DFT results

According to r²SCAN+SOC, ordered Sr₀.₇Ca₀.₃ (C2/m) has an average DOS within approximately ±0.4 eV of the Fermi level of 1.165 states/eV per atom.
According to M08-HX, Pb substituting for Sb in stibioclaudetite (SbAsO3) (P21/c) (1 in 8) has a calculated electronic gap between occupied and empty levels of 3.622 eV, a cell spin magnetic moment of 1 μB and a max. atomic spin moment m_s of 0.290 μB.
At the r²SCAN+D3(BJ) level, AuMgSb(110) (F4̄3m) (9.1 Å thick) shows a surface energy σ of 0.89 J/m^2.
At the HSE06 level, AgBO₂(110) (I4̄2d) (4.9 Å thick) shows a CBM depth below vacuum of 2.98 eV.
At the HISS level, a neutral Sc-on-Ga antisite in Sc5Ga2Si (Fmmm) (32-atom cell) shows an average DOS within approximately ±0.4 eV of the Fermi level of 0.605 states/eV per atom.
At the LDA level, RuTaK₂O₆ (Fm3̄m) (remark: not the ground state) shows an average DOS within approximately ±0.4 eV of the Fermi level of 0.433 states/eV per atom, a spin polarization near the Fermi level of 11.45 % and a max. atomic spin moment m_s of 0.764 μB.
At the r2SCAN level, a neutral Ga-on-Sc antisite (next to 4 Cu, 1 Ga, 3 Ru and 6 Sc) in Sc4RuCu2Ga (R-3m) (32-atom cell) shows an average outward movement of the atoms coordinating the defect site of -0.052 Å and a displacement d_max of the most displaced host atom of 0.161 Å.
At the HSE06 level, In₃Sc₂(110) (P4/m) (10.0 Å thick) shows an electron work function of 3.44 eV.
At the PBEsol level, Au₄Ba₃ (R3̄) shows an average DOS within approximately ±0.4 eV of the Fermi level of 0.537 states/eV per atom.
According to GFN1-xTB (tight binding), Ga substituting for Sn in Mo6SnSe8 (R-3) (1 in 4) has an average DOS within approximately ±0.4 eV of the Fermi level of 0.824 states/eV per atom.
At the r2SCAN level, the (11-20) surface of WTi2SiC4 (P3m1) (4.8 Å film) shows a valence band maximum below the vacuum level of 4.18 eV.
At the HSE06 level, a (110)-cut slab of La₂Sr (roughly 8 Å in thickness, outermost Sr sites occupied by Ca) shows a calculated energy band gap of 0.00 eV.
At the HSE06 level, neutral Hg on the Se site in Zn₂HgSSe₂ (I4̄m2) (30-atom supercell, referenced to the pure elements) (remark: doubtful: it includes the strain energy of another functional's geometry) shows a defect formation energy of 2.72 eV.
According to SOGGA, a Hf dopant on a Sc site in hexagonal delafossite CuScO₂ (substitution level 1/8) has a substitution energy E_sub of 1.50 eV.
At the MS-PBEl level, the neutral W vacancy in ZnWNb₆ (I4/mmm) (32-atom supercell, referenced to the pure elements) (remark: doubtful: it includes the strain energy of another functional's geometry) shows a defect formation energy of 2.31 eV.
According to r²SCAN+D3(BJ), a 2D form of AlPSe₃ (R3) (2L) has an electron effective mass m* of 0.24 mₑ.
According to LDA, GaIn₂Te₃(100) (C2/m) (12.8 Å thick) (remark: doubtful: it includes the strain energy of another functional's geometry) has a surface energy σ of 0.46 J/m^2.
At the r²SCAN+D3(BJ) level, an In dopant on a Sn site (site 1 of 2) in ordered Sn₀.₂Ge₀.₈ (Cm) (substitution level 1/6) shows an average DOS within approximately ±0.4 eV of the Fermi level of 0.133 states/eV per atom.
At the r2SCAN level, the neutral Y vacancy in Au₃Y₂Ca₂ (R3̄m) (supercell size: 28 atoms) shows an average DOS within approximately ±0.4 eV of the Fermi level of 0.716 states/eV per atom.
At the r2SCAN level, an As dopant on a Si site (6-fold site) in TaTiSi (P31m) (substitution level 1/9) (remark: doubtful: the average over energy may be far from the value at the Fermi level itself, and can even change the other way) shows an average DOS within approximately ±0.4 eV of the Fermi level of 0.793 states/eV per atom.
At the r2SCAN level, a (010)-cut slab of Rh₂Ti (roughly 12 Å in thickness, outermost Ti sites occupied by Ta) shows an electron work function of 4.94 eV.
At the SevenNet-0 (machine-learned potential) level, ordered Ba₀.₅Sr₀.₅AlNbO₅ (C2) shows an atomic volume of 14.2 Å³ per atom.
At the LAK level, AlCdAsSe(112̄0) (R3m) (4.1 Å thick) shows a calculated energy band gap of 2.61 eV.
At the PBEsol level, the neutral Co vacancy (next to 12 Co) in Co₇Mn (Fm3̄m) (Co-rich limit, 32-atom supercell) shows a defect formation energy of 2.09 eV.